When a sheet of Sb2SeTe2 (+1% uniaxial strain along a shortest lattice vector) is calculated with PBEsol (remark: doubtful), the electron affinity is 4.73 eV. When a free-standing 2D crystal of MoW2Se6 is calculated with PBEsol, the electron affinity is 3.63 eV. We ran revPBE+D3(BJ) on a sheet of Bi3SbTe6 (-2.4% uniaxial strain along a shortest lattice vector) and found that its electron affinity is 4.06 eV. When a free-standing 2D crystal of Sc2SeTe2 (+1.2% uniaxial strain in its plane, at right angles to a shortest lattice vector) is calculated with PBE, the electron affinity is 4.67 eV. When a sheet of Al2NCl (+0.75% biaxial strain in its plane) is calculated with PBEsol, the electron affinity is 2.97 eV. When a free-standing 2D crystal of PbO (+6% uniaxial strain in its plane, at right angles to a shortest lattice vector) is calculated with PBEsol, the electron affinity is 2.00 eV. When a free-standing 2D crystal of ZnGeCl6 (on the lattice of CdGeCl6) is calculated with HSE06@PBE, the electron affinity is 4.94 eV. We ran r2SCAN+rVV10 on a free-standing 2D crystal of Mo2S3Se (remark: doubtful) and found that its electron affinity is 3.91 eV.